Calculated properties

1. rutile-based superlattice of TiO2 and ZrO2 layered parallel to the (001) plane, 1 and 1 cation planes in turn, stress-free, space group Cmc21: DFT (PBEsol) (remark: not checked against measurements) theoretical electronic band gap 2.62 eV
2. Ca-substituted perovskite SrTiO3 (4 Ca on Sr sites per 8 formula units), one quasi-random cell, (001) film at -2% biaxial strain, space group P42mc: HSE06 on r²SCAN+rVV10 geometries (remark: not checked against measurements; for one orientation of the dopants) theoretical electronic band gap 3.70 eV
3. Si-doped monoclinic HfO2 (P21/c) with 6.25% of cation sites substituted, 0 GPa, Hf30Si2O64 quasirandom supercell, single configuration: HSE06 on r²SCAN+rVV10 geometries (remark: not checked against measurements) theoretical electronic band gap (counting any defect levels) 5.86 eV
4. (Al, Ta) co-doped rutile TiO2 with 1 Al and 1 Ta on Ti sites in 8 formula units, most stable configuration found, (101)-oriented film pseudomorphic on IrO2, P1 symmetry: DD-PBE0 on r²SCAN+rVV10 geometries (remark: not checked against measurements; for one orientation of the dopants) theoretical electronic band gap 3.37 eV
5. layered hexagonal ZnO alloyed with Mg (50% of the cation sublattice), flat layers imposed, Zn24Mg24O48 SQS supercell, one configuration, coherent with wurtzite (0001) at +1% biaxial strain: DFT (PBEsol) (remark: the same calculation in HSE06 missed its lab check) theoretical electronic band gap (counting any defect levels) 2.10 eV
6. polar Pca2₁ phase of Hf0.5Zr0.5O2 with 3.12 cat.% Mn and compensating vacancies on 1.56% of O sites, stress-free, single Zr16Hf15MnO63 special quasirandom structure, lowest-barrier path found without constraints for polarization reversal in 32 formula units: HSE06 on r²SCAN+rVV10 geometries theoretical electronic band gap (at the transition state) 4.10 eV
7. wurtzite AlN alloyed with Mg and Ta at 25% and 12.5% of the cation sites, respectively, (0001)-oriented film at +1% biaxial strain, single Al30Mg12Ta6N48 special quasirandom structure: HSE06 on r²SCAN+rVV10 geometries (remark: this method missed its lab check) theoretical electronic band gap (counting any defect levels) 2.81 eV
8. wurtzite GaN containing 12.5 at.% boron relative to total cations, 0 GPa, Ga42B6N48 quasirandom supercell, single configuration: HSE06 hybrid DFT (remark: this method missed its lab check) theoretical electronic band gap (counting any defect levels) 3.58 eV
9. zinc blende GaN with Gd on 33.3% of the cation sites, stress-free, one quasi-random Ga32Gd16N48 cell: DFT (PBEsol) (remark: the same calculation in HSE06 missed its lab check; 4f levels left out) theoretical electronic band gap (counting any defect levels) 1.65 eV
10. ML WSe2/ML In2S3 vdW heterostructure (In2S3 in the polar α-In2Se3 phase), 2×2 WSe2 on the octahedral side of a √3×√3 polar layer strained to match, 30° twist, P away from WSe2: HSE06 on r²SCAN+rVV10 geometries (remark: not checked against measurements) theoretical electronic band gap 0.16 eV
11. monoclinic (P21/c) Hf0.5Zr0.5O2 with Gd on 6.25% of the cation sites and F on 3.12% of the anion sites, stress-free, one quasi-random Hf15Zr15Gd2O62F2 cell: DFT-LDA (remark: not checked against measurements; 4f levels left out) theoretical electronic band gap (counting any defect levels) 3.80 eV
12. cadmium-doped ZnO, rocksalt phase, doping level 33.3% of cation sites, 0 GPa, Zn32Cd16O48 quasirandom supercell, single configuration: DFT (PBEsol) (remark: the same calculation in HSE06 missed its lab check) theoretical electronic band gap (counting any defect levels) 0.14 eV
13. monoclinic P21/c HfO2, εxx = εyy = +1% referred to the polar phase's (011) plane, this phase's own lowest-energy orientation: DFT (PBEsol) (remark: not checked against measurements) theoretical electronic band gap 4.10 eV
14. wurtzite Al0.75Sc0.25N with Zr on 6.25% of the cation sites and compensating vacancies on 2.08% of the cation sites, (0001) film at -1% biaxial strain, one quasi-random Al32Sc12Zr3N48 cell: HSE06 on r²SCAN+rVV10 geometries (remark: this method missed its lab check) theoretical electronic band gap (counting any defect levels) 3.59 eV
15. perovskite CaTiO3 with 2 Sc substituting for Ti and 1 O vacancy per 8 formula units, relaxed to zero stress, lowest-energy configuration sampled, SG P1: DD-PBE0 on r²SCAN+rVV10 geometries (remark: not checked against measurements) theoretical electronic band gap 4.75 eV
16. antipolar orthorhombic (Pbca) Hf0.5Zr0.5O2 with W on 12.5% of the cation sites and compensating vacancies on 6.25% of the cation sites, stress-free, one quasi-random Zr14Hf12W4O64 cell: HSE06 on r²SCAN+rVV10 geometries (remark: not checked against measurements) theoretical electronic band gap (counting any defect levels) 3.70 eV